{"formula": "orthorhombic Fe3Co4PtPd4 intermetallic", "sg": "Pmm2", "case": "-0.75% equibiaxial strain in (010)", "xc": "PBEsol", "maximum distance from Pd to its first-shell neighbors [Å]": 2.639, "(010) out-of-plane strain [%]": 0.865}
{"formula": "monoclinic Zr2Pd5Zn5 intermetallic", "sg": "Cm", "case": "-0.8% equibiaxial strain in (001)", "xc": "PBE", "maximum distance from Pd to its first-shell neighbors [Å]": 3.128, "(001) out-of-plane strain [%]": 0.912}
{"formula": "orthorhombic platinum palladium silicide (PtPdSi2)", "sg": "Pmc21", "case": "+3.6% equibiaxial strain in (010)", "xc": "PBE", "maximum distance from Pd to its first-shell neighbors [Å]": 2.977, "(010) out-of-plane strain [%]": -3.404}
{"formula": "monoclinic ordered PdGe0.25Si0.75", "sg": "Pm", "case": "-3% equibiaxial strain in (010)", "xc": "r2SCAN", "maximum distance from Pd to its first-shell neighbors [Å]": 2.946, "(010) out-of-plane strain [%]": 4.036}
{"formula": "Pd3Zn3Al2", "sg": "Pmm2", "case": "at 12 GPa", "xc": "PBE", "maximum distance from Pd to its first-shell neighbors [Å]": 2.789, "ΔV/V0 [%]": -7.660}
{"formula": "orthorhombic MnCoPd3Pt3 intermetallic", "sg": "Pmm2", "xc": "PBE", "maximum distance from Pd to its first-shell neighbors [Å]": 2.787}
{"formula": "orthorhombic Co2Pt3PdNi2 intermetallic", "sg": "Pmm2", "xc": "PBE", "maximum distance from Pd to its first-shell neighbors [Å]": 2.766}
{"formula": "MnP-type PdSi", "case": "+0.8% equibiaxial strain in (010)", "xc": "PBEsol", "maximum distance from Pd to its first-shell neighbors [Å]": 2.892, "(010) out-of-plane strain [%]": -1.184}
{"formula": "Co4Pd3Ni", "sg": "Amm2", "case": "-2% biaxial strain in the (001) plane", "xc": "PBEsol", "maximum distance from Pd to its first-shell neighbors [Å]": 2.835, "(001) out-of-plane strain [%]": 2.030}
{"formula": "monoclinic platinum palladium silicide (Pt3PdSi4)", "sg": "Pm", "case": "+2% equibiaxial strain in (010)", "xc": "PBEsol", "maximum distance from Pd to its first-shell neighbors [Å]": 2.924, "(010) out-of-plane strain [%]": -2.367}
{"formula": "orthorhombic FePtPdNi intermetallic", "sg": "Pmmm", "case": "-3.6% equibiaxial strain in (010)", "xc": "PBE", "maximum distance from Pd to its first-shell neighbors [Å]": 2.735, "(010) out-of-plane strain [%]": 4.000}
{"formula": "orthorhombic palladium nickel silicide (PdNiSi2)", "sg": "Pmc21", "xc": "PBEsol", "maximum distance from Pd to its first-shell neighbors [Å]": 2.786}
{"formula": "monoclinic nickel palladium germanide (NiPd3Ge4)", "sg": "Pm", "case": "+1.2% equibiaxial strain in (001)", "xc": "PBEsol", "maximum distance from Pd to its first-shell neighbors [Å]": 2.965, "(001) out-of-plane strain [%]": -1.359}
{"formula": "monoclinic ordered PdGe0.4Si0.6", "sg": "C2/m", "case": "external pressure of 2 GPa", "xc": "PBEsol", "maximum distance from Pd to its first-shell neighbors [Å]": 2.924, "ΔV/V0 [%]": -1.403}
{"formula": "orthorhombic PdRuFe4 intermetallic", "sg": "Cmme", "case": "+1.2% equibiaxial strain in (001)", "xc": "PBE", "maximum distance from Pd to its first-shell neighbors [Å]": 3.072, "(001) out-of-plane strain [%]": -0.899}
{"formula": "IrPdGeSi", "sg": "Pm", "case": "+2.4% biaxial strain in the (100) plane", "xc": "LDA", "maximum distance from Pd to its first-shell neighbors [Å]": 3.064, "(100) out-of-plane strain [%]": -1.566}
{"formula": "monoclinic PdNi3 intermetallic", "sg": "C2/m", "case": "under uniaxial strain of +2.4% in the [001] direction", "xc": "PBE", "maximum distance from Pd to its first-shell neighbors [Å]": 2.743, "mean transverse normal strain [%]": -0.858}
{"formula": "orthorhombic rubidium palladium telluride (Rb2PdTe2)", "sg": "Immm", "case": "+3% equibiaxial strain in (001)", "xc": "LDA", "maximum distance from Pd to its first-shell neighbors [Å]": 2.640, "(001) out-of-plane strain [%]": -1.836}
{"formula": "orthorhombic cobalt platinum palladium silicide (Co2Pt3PdSi3)", "sg": "Amm2", "xc": "PBEsol", "maximum distance from Pd to its first-shell neighbors [Å]": 2.372}
{"formula": "PdAu4", "sg": "C2/m", "case": "-1.5% biaxial strain in the (010) plane", "xc": "PBEsol", "maximum distance from Pd to its first-shell neighbors [Å]": 2.974, "(010) out-of-plane strain [%]": 2.347}
{"formula": "monoclinic PdPt3SiGe3", "sg": "Pm", "case": "-1.6% equibiaxial strain in (010)", "xc": "PBEsol", "maximum distance from Pd to its first-shell neighbors [Å]": 2.982, "(010) out-of-plane strain [%]": 2.035}
{"formula": "monoclinic titanium palladium silicide (TiPdSi2)", "sg": "P21/m", "case": "+1.2% equibiaxial strain in (100)", "xc": "PBEsol", "maximum distance from Pd to its first-shell neighbors [Å]": 2.714, "(100) out-of-plane strain [%]": -1.339}
{"formula": "orthorhombic platinum palladium silicide (Pt3PdSi2)", "sg": "Amm2", "case": "+1% equibiaxial strain in (010)", "xc": "PBEsol", "maximum distance from Pd to its first-shell neighbors [Å]": 2.875, "(010) out-of-plane strain [%]": -1.399}
{"formula": "MnP-type PdGe", "sg": "Pnma", "case": "-1% equibiaxial strain in (010)", "xc": "PBEsol", "maximum distance from Pd to its first-shell neighbors [Å]": 2.940, "(010) out-of-plane strain [%]": 1.480}